Calculated properties

When tetragonal LaYRh6B2 (P4/mmm, #123) is calculated with PBE, the heat of formation is -0.73 eV/atom. When a sheet of W4Te3S5 is calculated with PET-OMat-S (machine-learned potential), the heat of formation is -0.47 eV/atom.